With HSE06, we obtain for In2BiSbS4 (space group No. 10) a calculated band gap of 0.00 eV.